Simulation summary

Compound, Symmetry, Theory, Remark, Result
tetragonal CdBaPF, "P4/nmm, tetragonal", HSE06 with spin–orbit coupling, -, intrinsic Saa(900 K) -339 μV/K; intrinsic c-axis thermopower at 900 K -1075 μV/K
SrPdPt2O6, Cmmm, r2SCAN with spin–orbit coupling, "The undoped crystal's own electrons and holes change the coefficient by 10 μV/K or more up to 10¹⁸ per cm³ at 300 K, up to 10²⁰ at 600 K and up to 10²⁰ at 900 K, and the second set's often at heavier doping and lower temperature too. Those values hang on the gap, and on giving electrons and holes the same relaxation time. r2SCAN usually makes a gap too narrow. HSE06 gives these bands a gap of 1.67 eV", Seebeck coefficient S of the undoped material at 300 K 75 μV/K; Seebeck coefficient S of the undoped material at 600 K 38 μV/K; Seebeck coefficient S of the undoped material at 900 K 14 μV/K
monoclinic Sb₂Te₅, "C2/m, monoclinic", HSE06 with spin–orbit coupling, -, "Seebeck coeff. (intrinsic, 3rd most conductive direction, 300 K) -230 μV/K; Seebeck coeff. (intrinsic, 3rd most conductive direction, 600 K) -197 μV/K; Seebeck coeff. (intrinsic, 3rd most conductive direction, 900 K) -211 μV/K"
monoclinic Au₂PtF₆, "P2₁/c, monoclinic", HSE06 with spin–orbit coupling, -, "Seebeck coefficient along the maximum-conductivity direction at zero doping and T = 900 K 333 μV/K; S (undoped, second-best conducting axis, 900 K) -850 μV/K; Seebeck coeff. (intrinsic, 3rd most conductive direction, 900 K) -460 μV/K"
orthorhombic CdHg₂TeSe₂, "Cmc2₁, orthorhombic", r2SCAN with spin–orbit coupling, "The undoped crystal's own electrons and holes change the coefficient by 10 μV/K or more up to 10¹⁹ per cm³ at 300 K, up to 10²⁰ at 600 K and up to 10²⁰ at 900 K, and the second set's often at heavier doping and lower temperature too. Those values, of which some even have their sign reversed, hang on the gap, and on giving electrons and holes the same relaxation time. r2SCAN usually makes a gap too narrow. HSE06 gives these bands a gap of 0.29 eV", intrinsic c-axis thermopower at 300 K -94 μV/K; intrinsic c-axis thermopower at 600 K -91 μV/K; intrinsic c-axis thermopower at 900 K -87 μV/K
orthorhombic MgSrBaP₂, "Cmc2₁, orthorhombic", HSE06 with spin–orbit coupling, -, Seebeck coefficient S of the undoped material at 900 K -409 μV/K
orthorhombic BiCa₄NTe, "Cmcm, orthorhombic", r2SCAN with spin–orbit coupling, "The undoped crystal's own electrons and holes change the coefficient by 10 μV/K or more up to 10¹⁸ per cm³ at 900 K, and the second set's often at heavier doping and lower temperature too. Those values hang on the gap, and on giving electrons and holes the same relaxation time. r2SCAN usually makes a gap too narrow. HSE06 gives these bands a gap of 0.87 eV", "intrinsic Saa(300 K) -400 μV/K; intrinsic Saa(600 K) -208 μV/K; intrinsic Saa(900 K) -139 μV/K; thermopower S (undoped, b direction, 300 K) 757 μV/K; thermopower S (undoped, b direction, 600 K) 390 μV/K; thermopower S (undoped, b direction, 900 K) 270 μV/K"
tetragonal Bi₄BaO₆Br₂, "I4/mmm, tetragonal", r2SCAN with spin–orbit coupling, "The undoped crystal's own electrons and holes change the coefficient by 10 μV/K or more up to 10²¹ per cm³ at 300 K, up to 10²¹ at 600 K and up to 10²¹ at 900 K, and the second set's often at heavier doping and lower temperature too. Those values, of which some even have their sign reversed, hang on the overlap, and on giving electrons and holes the same relaxation time. r2SCAN can close a real gap. HSE06 gives these bands a gap of 0.05 eV", intrinsic Saa(300 K) -2 μV/K; intrinsic Saa(600 K) -9 μV/K; intrinsic Saa(900 K) -16 μV/K; intrinsic c-axis thermopower at 300 K 9 μV/K; intrinsic c-axis thermopower at 600 K 20 μV/K; intrinsic c-axis thermopower at 900 K 37 μV/K
monoclinic Be₂Ge₂AsP₃, "C2, monoclinic", r2SCAN with spin–orbit coupling, "The undoped crystal's own electrons and holes change the coefficient by 10 μV/K or more up to 10¹⁸ per cm³ at 900 K, and the second set's often at heavier doping and lower temperature too. Those values hang on the gap, and on giving electrons and holes the same relaxation time. r2SCAN usually makes a gap too narrow. HSE06 gives these bands a gap of 1.44 eV", Seebeck coefficient S of the undoped material at 600 K 73 μV/K; Seebeck coefficient S of the undoped material at 900 K 73 μV/K
orthorhombic GaPtCuO₄, "Imma, orthorhombic", r2SCAN with spin–orbit coupling, "The undoped crystal's own electrons and holes change the coefficient by 10 μV/K or more up to 10¹⁹ per cm³ at 600 K and up to 10²⁰ at 900 K, and the second set's often at heavier doping and lower temperature too. Those values, of which some even have their sign reversed, hang on the gap, and on giving electrons and holes the same relaxation time. r2SCAN usually makes a gap too narrow. HSE06 gives these bands a gap of 1.43 eV; The holes are so heavy that they may hop rather than move in bands, which the calculation assumes", "intrinsic Saa(300 K) -660 μV/K; intrinsic Saa(600 K) -381 μV/K; intrinsic Saa(900 K) -309 μV/K; thermopower S (undoped, b direction, 300 K) -672 μV/K; thermopower S (undoped, b direction, 600 K) -377 μV/K; thermopower S (undoped, b direction, 900 K) -310 μV/K"
trigonal GeAsTe₃, "P-31m, trigonal", r2SCAN with spin–orbit coupling, "The undoped crystal's own electrons and holes change the coefficient by 10 μV/K or more up to 10¹⁹ per cm³ at 600 K and up to 10²⁰ at 900 K, and the second set's often at heavier doping and lower temperature too. Those values, of which some even have their sign reversed, hang on the gap, and on giving electrons and holes the same relaxation time. r2SCAN usually makes a gap too narrow. HSE06 gives these bands a gap of 0.53 eV", Seebeck coefficient S of the undoped material at 300 K -332 μV/K; Seebeck coefficient S of the undoped material at 600 K -154 μV/K; Seebeck coefficient S of the undoped material at 900 K -91 μV/K
tetragonal ordered In₀.₅Al₀.₅Te, "I4/mcm, tetragonal", HSE06 with spin–orbit coupling, -, Seebeck coefficient S of the undoped material at 300 K 99 μV/K; Seebeck coefficient S of the undoped material at 600 K 56 μV/K; Seebeck coefficient S of the undoped material at 900 K 26 μV/K
monoclinic ordered Hg₀.₅Zn₀.₅S, "Cm, monoclinic", r2SCAN with spin–orbit coupling, "The undoped crystal's own electrons and holes change the coefficient by 10 μV/K or more up to 10¹⁸ per cm³ at 900 K, and the second set's often at heavier doping and lower temperature too. Those values hang on the gap, and on giving electrons and holes the same relaxation time. r2SCAN usually makes a gap too narrow. HSE06 gives these bands a gap of 1.52 eV", "Seebeck coefficient along the maximum-conductivity direction at zero doping and T = 600 K -372 μV/K; Seebeck coefficient along the maximum-conductivity direction at zero doping and T = 900 K -267 μV/K; S (undoped, second-best conducting axis, 600 K) -602 μV/K; S (undoped, second-best conducting axis, 900 K) -392 μV/K; Seebeck coeff. (intrinsic, 3rd most conductive direction, 600 K) -626 μV/K; Seebeck coeff. (intrinsic, 3rd most conductive direction, 900 K) -397 μV/K"
Sr3CrN3, P63/m, r2SCAN with spin–orbit coupling, "The undoped crystal's own electrons and holes change the coefficient by 10 μV/K or more up to 10²⁰ per cm³ at 300 K, up to 10²¹ at 600 K and up to 10²¹ at 900 K, and the second set's often at heavier doping and lower temperature too. Those values, of which some even have their sign reversed, hang on the overlap, and on giving electrons and holes the same relaxation time. r2SCAN can close a real gap. HSE06 gives these bands no gap", Seebeck coefficient S of the undoped material at 300 K -5 μV/K; Seebeck coefficient S of the undoped material at 600 K -7 μV/K; Seebeck coefficient S of the undoped material at 900 K -8 μV/K
tetragonal Sn₂ZnCdAs₄, "I-4, tetragonal", HSE06 with spin–orbit coupling, -, intrinsic Saa(300 K) -613 μV/K; intrinsic Saa(600 K) -291 μV/K; intrinsic Saa(900 K) -187 μV/K; intrinsic c-axis thermopower at 300 K -605 μV/K; intrinsic c-axis thermopower at 600 K -285 μV/K; intrinsic c-axis thermopower at 900 K -181 μV/K
monoclinic AuSb₂S₂, "P2₁/m, monoclinic", HSE06 with spin–orbit coupling, -, Seebeck coefficient S of the undoped material at 300 K 2 μV/K; Seebeck coefficient S of the undoped material at 600 K 3 μV/K; Seebeck coefficient S of the undoped material at 900 K 5 μV/K